Calculated properties

Crystal, Symmetry, System, experimental value, Method, Result
Mg5InBi4, "P-3m1, no. 164", -, -, r²SCAN+rVV10, volumetric mass density 6.22 g/cc; energy relative to the most stable decomposition products 39 meV atom⁻¹; atomisation energy per atom 2.42 eV per atom; total DOS at the Fermi energy 0.24 per eV per atom
CsZr2N3, I4/mmm, -, -, r²SCAN, volumetric mass density 5.98 g/cc; energy relative to the most stable decomposition products 25 meV atom⁻¹; atomisation energy per atom 5.81 eV per atom
hexagonal Y2O3, "P-3m1, no. 164", -, "Y2O3 (Ia-3): cohesive energy = 6.92 eV per atom; Y2O3 (cubic, Ia-3): density = 5 g/cm³", r²SCAN, volumetric mass density 5.54 g/cc; energy relative to the most stable decomposition products 55 meV atom⁻¹; atomisation energy per atom 7.17 eV per atom
K2LiGdH6, "Fm-3m, no. 225", -, -, r²SCAN+rVV10, volumetric mass density 2.64 g/cc; energy relative to the most stable decomposition products 169 meV atom⁻¹; atomisation energy per atom 2.51 eV per atom
Nd23Al6Zr5N24, "P-3m1, no. 164", -, -, r²SCAN, volumetric mass density 7.13 g/cc; energy relative to the most stable decomposition products 57 meV atom⁻¹; total DOS at the Fermi energy 0.22 per eV per atom
Ni31MnO32, "Pmmm, no. 47", -, -, r²SCAN+U, volumetric mass density 6.73 g/cc; energy relative to the most stable decomposition products 2 meV atom⁻¹
BaTeO2F4, "P1, no. 1", -, -, r²SCAN, volumetric mass density 5.22 g/cc; energy relative to the most stable decomposition products 27 meV atom⁻¹; atomisation energy per atom 4.19 eV per atom
Sc6Ta2C7, "C2/m, no. 12", -, -, r²SCAN, volumetric mass density 6.08 g/cc; energy relative to the most stable decomposition products 79 meV atom⁻¹; atomisation energy per atom 6.89 eV per atom; total DOS at the Fermi energy 0.31 per eV per atom
Mg5Ta4O15, "P1, no. 1", -, -, r²SCAN, volumetric mass density 6.89 g/cc; energy relative to the most stable decomposition products 49 meV atom⁻¹; atomisation energy per atom 6.52 eV per atom
ScTiN2, "R-3m, no. 166", spin-unpolarized, -, r²SCAN, volumetric mass density 4.87 g/cc; atomisation energy per atom 6.64 eV per atom; total DOS at the Fermi energy 0.325 per eV per atom
SrSeO3, "Pnma, no. 62", -, -, r²SCAN+rVV10, volumetric mass density 4.76 g/cc; energy relative to the most stable decomposition products -134 meV atom⁻¹; atomisation energy per atom 4.75 eV per atom
Ga3AsS3, "Pmn2_1, no. 31", -, -, r²SCAN+rVV10, volumetric mass density 4.18 g/cc; energy relative to the most stable decomposition products 31 meV atom⁻¹; atomisation energy per atom 3.73 eV per atom
Ge2P2Se6, "R-3, no. 148", -, Ge2P2Se6 (amorphous): density = 3.9 g/cm³ (glass), r²SCAN+rVV10, volumetric mass density 4.52 g/cc; energy relative to the most stable decomposition products 58 meV atom⁻¹; atomisation energy per atom 3.29 eV per atom
Sb20S3F54, "P1, no. 1", -, -, r²SCAN+rVV10, volumetric mass density 4.71 g/cc; energy relative to the most stable decomposition products 20 meV atom⁻¹; atomisation energy per atom 3.78 eV per atom
La4Ni3Ir, "Imm2, no. 44", -, -, r²SCAN, volumetric mass density 8.25 g/cc; energy relative to the most stable decomposition products 20 meV atom⁻¹; atomisation energy per atom 5.01 eV per atom; total DOS at the Fermi energy 0.72 per eV per atom
TeSe5, "C2, no. 5", -, -, r²SCAN+rVV10, volumetric mass density 5.18 g/cc; energy relative to the most stable decomposition products 1 meV atom⁻¹; atomisation energy per atom 2.67 eV per atom
Y2Fe9Al8, "R-3m, no. 166", -, -, r²SCAN, volumetric mass density 5.39 g/cc; energy relative to the most stable decomposition products 10 meV atom⁻¹; atomisation energy per atom 4.48 eV per atom; total DOS at the Fermi energy 0.38 per eV per atom
Al4SnTe4, "I-4, no. 82", -, -, r²SCAN, volumetric mass density 4.31 g/cc; energy relative to the most stable decomposition products 2 meV atom⁻¹; atomisation energy per atom 3.39 eV per atom
ZrRu2, Fd-3m, -, -, r²SCAN, volumetric mass density 9.91 g/cc; atomisation energy per atom 6.46 eV per atom; total DOS at the Fermi energy 1.175 per eV per atom
Ba6Bi4O, "P4/mnc, no. 128", -, -, r²SCAN+rVV10, volumetric mass density 6.50 g/cc; energy relative to the most stable decomposition products 102 meV atom⁻¹; atomisation energy per atom 3.80 eV per atom
KBa2AlO4, Pnma, -, -, r²SCAN, volumetric mass density 4.85 g/cc; energy relative to the most stable decomposition products -9 meV atom⁻¹; atomisation energy per atom 5.28 eV per atom
CsHf4N5, "P6_3/mmc, no. 194", -, -, r²SCAN+rVV10, volumetric mass density 11.07 g/cc; atomisation energy per atom 6.78 eV per atom; total DOS at the Fermi energy 0.15 per eV per atom
millerite (NiS), R3m, -, "density = 5.5 g/cm³ (millerite, specific gravity), cohesive energy = 4.12 eV per atom (millerite)", r²SCAN, volumetric mass density 5.43 g/cc; energy relative to the most stable decomposition products 32 meV atom⁻¹; atomisation energy per atom 4.26 eV per atom; total DOS at the Fermi energy 0.38 per eV per atom
KTi4O3N2, "R-3m, no. 166", -, -, r²SCAN+rVV10, volumetric mass density 4.82 g/cc; energy relative to the most stable decomposition products 31 meV atom⁻¹; atomisation energy per atom 6.32 eV per atom; total DOS at the Fermi energy 0.30 per eV per atom